First-principles data

We ran RPBE + defect scattering theory on rhodium incorporated on the molybdenum sublattice in MoSi2 [No. 139] (remark: not checked against measurements; only the initial slope, as a whole at.% may add far less; may not be converged with the cell's size) and found that its direction-averaged residual resistivity per atomic percent in the dilute limit is 113 μΩ cm per at.%.

We ran RPBE on rescaled r²SCAN geometries on an unsupported nanowire of diameter 0.45 nm with its axis along [100], made of Al [No. 225] (4 atoms per unit cell) (remark: not checked against measurements; run without spin, though it may be magnetic) and found that its energy per atom relative to the bulk crystal at 0 K is 1.139 eV/atom and its energy relative to bulk, normalised to the nominal surface area (T = 0 K) is 1.25 J m⁻².